Simulation summary

## iron(II) disulfide (space group #122), double counting: fixed, bands: r2scan, kelvin: 600
r2SCAN+DMFT at 600 K with a fixed double counting, paramagnetic results
computed paramagnetic-phase band gap from dynamical mean-field theory: 0.0 eV
correlation-induced mass enhancement calculated with DMFT: 1.30
Sommerfeld parameter γ per f.u. in dynamical mean-field theory (DMFT): 8.3 mJ/(mol K²)
DMFT persistent local moment: 0.36 Bohr magnetons
instantaneous on-site magnetic moment m<sub>inst</sub> (DMFT): 1.82 Bohr magnetons

## Rh<sub>5</sub>Pt (space group #65)
r2SCAN+DMFT at 600 K with a fixed double counting, paramagnetic results
computed paramagnetic-phase band gap from dynamical mean-field theory: 0.0 eV
correlation-induced mass enhancement calculated with DMFT: 1.20
Sommerfeld parameter γ per f.u. in dynamical mean-field theory (DMFT): 22.5 mJ/(mol K²)
largest instantaneous local magnetic moment along one axis from DMFT: 1.29 Bohr magnetons
largest PM-state long-lived site magnetic moment along one axis calculated with DMFT: 0.10 Bohr magnetons

## Cr2IrO6 (space group P42/mnm), double counting: following, bands: pbesol, kelvin: 600
PBEsol+DMFT at 600 K, paramagnetic results
computed paramagnetic-phase band gap from dynamical mean-field theory: 0.0 eV
DMFT persistent local moment: 2.67 Bohr magnetons
instantaneous on-site magnetic moment m<sub>inst</sub> (DMFT): 2.92 Bohr magnetons

## La<sub>12</sub>Ni<sub>6</sub>Ru (space group #204), double counting: fixed, bands: pbesol, kelvin: 600
PBEsol+DMFT at 600 K with a fixed double counting, paramagnetic results
computed paramagnetic-phase band gap from dynamical mean-field theory: 0.0 eV
correlation-induced mass enhancement calculated with DMFT: 1.04
Sommerfeld parameter γ per f.u. in dynamical mean-field theory (DMFT): 34.4 mJ/(mol K²)
largest PM-state long-lived site magnetic moment along one axis calculated with DMFT: 0.12 Bohr magnetons
largest instantaneous local magnetic moment along one axis from DMFT: 1.58 Bohr magnetons

## Ti<sub>2</sub>Cr<sub>2</sub>AlC<sub>3</sub> MAX phase, double counting: fixed, bands: r2scan, kelvin: 600
r2SCAN+DMFT at 600 K with a fixed double counting, paramagnetic results
computed paramagnetic-phase band gap from dynamical mean-field theory: 0.0 eV
largest PM-state long-lived site magnetic moment along one axis calculated with DMFT: 0.64 Bohr magnetons
largest instantaneous local magnetic moment along one axis from DMFT: 2.02 Bohr magnetons

## CaNbO3 (space group Pnma), double counting: following, bands: pbesol, kelvin: 600
PBEsol+DMFT at 600 K, paramagnetic results
computed paramagnetic-phase band gap from dynamical mean-field theory: 0.0 eV
correlation-induced mass enhancement calculated with DMFT: 1.37
Sommerfeld parameter γ per f.u. in dynamical mean-field theory (DMFT): 7.6 mJ/(mol K²)
largest PM-state long-lived site magnetic moment along one axis calculated with DMFT: 0.28 Bohr magnetons
largest instantaneous local magnetic moment along one axis from DMFT: 1.50 Bohr magnetons

## TiTa2Mn (space group F-43m), double counting: fixed, bands: r2scan, kelvin: 600
r2SCAN+DMFT at 600 K with a fixed double counting, paramagnetic results
computed paramagnetic-phase band gap from dynamical mean-field theory: 0.0 eV
correlation-induced mass enhancement calculated with DMFT: 1.23
Sommerfeld parameter γ per f.u. in dynamical mean-field theory (DMFT): 16.4 mJ/(mol K²)
DMFT persistent local moment: 0.61 Bohr magnetons
instantaneous on-site magnetic moment m<sub>inst</sub> (DMFT): 2.15 Bohr magnetons

## NiPd5Te (space group P4/mmm), j: 0.1, double counting: fixed, bands: r2scan, kelvin: 600
r2SCAN+DMFT at 600 K with J = 0.1 eV and a fixed double counting, paramagnetic results
computed paramagnetic-phase band gap from dynamical mean-field theory: 0.0 eV
largest PM-state long-lived site magnetic moment along one axis calculated with DMFT: 0.81 Bohr magnetons
largest instantaneous local magnetic moment along one axis from DMFT: 1.02 Bohr magnetons